Simulation summary

monoclinic LaYRh$_{2}$In$_{4}$ [C2/m, no. 12], 2/2 superlattice | PBEsol | average volume per atom 21.8 Å³ per atom